Relaxed structures from a DFT study of the step W(CO)6 → W(CO)5* + CO* on bare Ru(0001)

They can include metastable forms, forms that only their symmetry keeps from distorting, and reference structures, such as a clean host or a free molecule. Many lattices were held, and may come from another functional. Learned potentials proposed many of the starting structures, and made any amorphous part.

A slab (6 C, 6 O, 64 Ru and 1 W atoms), relaxed in r2SCAN+rVV10 with the first 32 atoms held:
77
Lattice="10.788 0 0 -5.394 9.3427 0 0 0 21" pbc="T T F"
Ru 0 1.557 4.75
Ru 2.697 1.557 4.75
Ru 5.394 1.557 4.75
Ru 8.091 1.557 4.75
Ru -1.348 3.893 4.75
Ru 1.348 3.893 4.75
Ru 4.045 3.893 4.75
Ru 6.743 3.893 4.75
Ru -2.697 6.228 4.75
Ru 0 6.228 4.75
Ru 2.697 6.228 4.75
Ru 5.394 6.228 4.75
Ru -4.045 8.564 4.75
Ru -1.348 8.564 4.75
Ru 1.348 8.564 4.75
Ru 4.045 8.564 4.75
Ru 1.348 0.779 6.876
Ru 4.045 0.779 6.876
Ru 6.743 0.779 6.876
Ru 9.44 0.779 6.876
Ru 0 3.114 6.876
Ru 2.697 3.114 6.876
Ru 5.394 3.114 6.876
Ru 8.091 3.114 6.876
Ru -1.348 5.45 6.876
Ru 1.348 5.45 6.876
Ru 4.045 5.45 6.876
Ru 6.743 5.45 6.876
Ru -2.697 7.786 6.876
Ru 0 7.786 6.876
Ru 2.697 7.786 6.876
Ru 5.394 7.786 6.876
Ru 0.003 1.539 8.971
Ru 2.706 1.555 9.004
Ru 5.416 1.557 9.017
Ru 8.093 1.556 8.992
Ru -1.348 3.887 8.989
Ru 1.367 3.891 9
Ru 4.063 3.89 9.016
Ru 6.772 3.876 9.013
Ru -2.705 6.23 8.969
Ru 0.025 6.234 8.999
Ru 2.703 6.211 8.995
Ru 5.392 6.234 9.003
Ru -4.035 8.56 9
Ru -1.338 8.555 9.004
Ru 1.351 8.568 8.991
Ru 4.05 8.553 8.993
Ru 1.385 0.765 11.023
Ru 4.053 0.775 11.048
Ru 2.731 3.102 11.047
Ru 4.037 5.43 11.041
Ru -1.319 5.533 11.035
Ru -2.689 7.8 11.027
Ru 0 7.821 11.041
Ru 5.422 7.79 11.029
Ru 6.72 0.79 11.054
Ru 9.46 0.751 11.062
Ru 0.061 3.082 11.065
Ru 5.385 3.08 11.052
Ru 1.298 5.387 11.107
Ru 6.701 5.473 11.078
Ru 8.117 3.156 11.232
Ru 2.691 7.759 11.167
C 7.885 4.493 12.795
C -0.777 2.187 12.867
C 2.64 7.668 13.047
O 9.857 1.025 13.204
O 6.91 5.087 13.244
W -0.776 4.233 13.288
C -1.003 6.153 13.994
C 1.088 4.33 14.118
O 2.601 7.613 14.198
O -1.172 7.19 14.45
O 2.106 4.36 14.646
C -1.53 3.529 15.025
O 8.816 3.085 15.982

A slab (6 C, 6 O, 64 Ru and 1 W atoms), relaxed in rev-vdW-DF2 with the first 32 atoms held:
77
Lattice="10.788 0 0 -5.394 9.3427 0 0 0 21" pbc="T T F"
Ru 0 1.557 4.75
Ru 2.697 1.557 4.75
Ru 5.394 1.557 4.75
Ru 8.091 1.557 4.75
Ru -1.348 3.893 4.75
Ru 1.348 3.893 4.75
Ru 4.045 3.893 4.75
Ru 6.743 3.893 4.75
Ru -2.697 6.228 4.75
Ru 0 6.228 4.75
Ru 2.697 6.228 4.75
Ru 5.394 6.228 4.75
Ru -4.045 8.564 4.75
Ru -1.348 8.564 4.75
Ru 1.348 8.564 4.75
Ru 4.045 8.564 4.75
Ru 1.348 0.779 6.876
Ru 4.045 0.779 6.876
Ru 6.743 0.779 6.876
Ru 9.44 0.779 6.876
Ru 0 3.114 6.876
Ru 2.697 3.114 6.876
Ru 5.394 3.114 6.876
Ru 8.091 3.114 6.876
Ru -1.348 5.45 6.876
Ru 1.348 5.45 6.876
Ru 4.045 5.45 6.876
Ru 6.743 5.45 6.876
Ru -2.697 7.786 6.876
Ru 0 7.786 6.876
Ru 2.697 7.786 6.876
Ru 5.394 7.786 6.876
Ru 0.003 1.54 8.978
Ru 2.704 1.556 9.008
Ru 5.416 1.558 9.021
Ru 8.091 1.558 9
Ru -1.349 3.888 8.996
Ru 1.365 3.892 9.007
Ru 4.061 3.892 9.02
Ru 6.77 3.877 9.018
Ru -2.705 6.231 8.974
Ru 0.022 6.234 9.004
Ru 2.703 6.211 9
Ru 5.389 6.235 9.008
Ru -4.038 8.561 9.004
Ru -1.339 8.556 9.008
Ru 1.349 8.57 8.997
Ru 4.051 8.555 9
Ru 1.385 0.764 11.039
Ru -2.691 7.803 11.041
Ru 5.421 7.79 11.046
Ru 4.052 0.775 11.064
Ru 6.72 0.791 11.071
Ru 9.456 0.752 11.079
Ru 0.06 3.082 11.077
Ru 2.731 3.103 11.063
Ru 5.384 3.082 11.067
Ru 1.299 5.388 11.123
Ru 4.037 5.43 11.057
Ru -1.322 5.529 11.053
Ru 6.702 5.475 11.089
Ru -0.003 7.822 11.057
Ru 8.123 3.157 11.249
Ru 2.69 7.76 11.172
C 7.917 4.551 12.804
C -0.818 2.19 12.875
C 2.629 7.655 13.062
O 9.816 1.022 13.229
W -0.767 4.241 13.309
O 6.923 5.134 13.255
C -0.912 6.166 14.045
C 1.102 4.265 14.159
O 2.587 7.597 14.221
O -1.032 7.207 14.528
O 2.119 4.261 14.708
C -1.559 3.552 15.044
O 8.757 3.12 16.002

A slab (6 C, 6 O, 64 Ru and 1 W atoms), relaxed in PBEsol with the first 32 atoms held:
77
Lattice="10.788 0 0 -5.394 9.3427 0 0 0 21" pbc="T T F"
Ru 0 1.557 4.75
Ru 2.697 1.557 4.75
Ru 5.394 1.557 4.75
Ru 8.091 1.557 4.75
Ru -1.348 3.893 4.75
Ru 1.348 3.893 4.75
Ru 4.045 3.893 4.75
Ru 6.743 3.893 4.75
Ru -2.697 6.228 4.75
Ru 0 6.228 4.75
Ru 2.697 6.228 4.75
Ru 5.394 6.228 4.75
Ru -4.045 8.564 4.75
Ru -1.348 8.564 4.75
Ru 1.348 8.564 4.75
Ru 4.045 8.564 4.75
Ru 1.348 0.779 6.876
Ru 4.045 0.779 6.876
Ru 6.743 0.779 6.876
Ru 9.44 0.779 6.876
Ru 0 3.114 6.876
Ru 2.697 3.114 6.876
Ru 5.394 3.114 6.876
Ru 8.091 3.114 6.876
Ru -1.348 5.45 6.876
Ru 1.348 5.45 6.876
Ru 4.045 5.45 6.876
Ru 6.743 5.45 6.876
Ru -2.697 7.786 6.876
Ru 0 7.786 6.876
Ru 2.697 7.786 6.876
Ru 5.394 7.786 6.876
Ru 0.004 1.539 8.954
Ru 2.705 1.556 8.982
Ru 5.416 1.559 8.994
Ru 8.092 1.558 8.976
Ru -1.349 3.889 8.974
Ru 1.367 3.892 8.981
Ru 4.063 3.892 8.994
Ru 6.77 3.876 8.992
Ru -2.704 6.23 8.951
Ru 0.023 6.235 8.981
Ru 2.7 6.209 8.978
Ru 5.39 6.234 8.98
Ru -4.036 8.561 8.978
Ru -1.337 8.556 8.983
Ru 1.349 8.57 8.972
Ru 4.053 8.555 8.972
Ru 9.456 0.75 11.034
Ru 1.385 0.764 10.989
Ru 4.052 0.778 11.01
Ru 6.713 0.787 11.02
Ru 0.065 3.082 11.025
Ru 2.733 3.104 11.011
Ru 5.382 3.08 11.015
Ru 4.037 5.428 11.006
Ru -1.326 5.536 11.012
Ru 6.703 5.474 11.041
Ru -2.689 7.807 10.989
Ru -0.003 7.824 11.01
Ru 5.424 7.793 10.995
Ru 1.293 5.386 11.073
Ru 2.693 7.759 11.109
Ru 8.138 3.161 11.206
C 7.923 4.602 12.709
C -0.917 2.185 12.75
C 2.648 7.627 12.984
O 9.736 1.021 13.144
W -0.802 4.221 13.24
O 6.921 5.174 13.165
C -0.901 6.105 14.037
C 1.027 4.165 14.139
O 2.624 7.555 14.141
O -1.004 7.126 14.56
O 2.02 4.117 14.725
C -1.621 3.521 14.936
O 8.688 3.09 15.889
